Simulation summary

Task: estimate the transition-state theory on r2SCAN+rVV10 result for the reaction Ta(NtBu)(NMe2)3 → Ta(NtBu)(NMe2)2* + NMe2* (Ta(NtBu)(NMe2)3 = (tert-butylimido)tris(dimethylamido)tantalum) at a full inhibitor layer of butanethiol (bound by BuSH → C4H9S* + ½ H2; 6.1 per nm²) on bare W(110) slab (supercell area 1.48 nm², p_gas = 10 Pa) (remark: not checked against measurements; from a constrained structure, not a true saddle; with estimated vibrations).
Answer: log₁₀ of the Arrhenius prefactor for the surface reaction starting from the adsorbed state, in s⁻¹, at 250 °C 9.1 and decadic logarithm of the rate coefficient in s⁻¹ for reaction out of the adsorbed state at 250 °C -76.6

Task: estimate the optB88-vdW//r2SCAN+rVV10 result for the reaction [C6H6N]* + Hf(NO3)4 → NO3* + [C6H6N]Hf(NO3)3 at a full inhibitor layer of aniline (bound by aniline + OH* → C6H6N* + H2O; 4.2 per nm²) on a-HfO2 with an OH site density of 6.7 sites/nm² (in-plane cell area 1.19 nm²) (remark: not checked against measurements; from a constrained structure, not a true saddle; one patch of a glass that a learned potential made; the true top may be higher).
Answer: transition-state energy relative to the separated reactants 0.76 eV